GGA-PBEsol run on MgCd3Zn2Te4S2 (space group Cm) finished: energy of mixing ΔE_mix (reference states: MgCd₃Zn₂S₆ and MgCd₃Zn₂Te₆, both in space group Cm) = 31.80 meV per atom, directionally averaged hole effective mass (harmonic mean) = 0.263 m0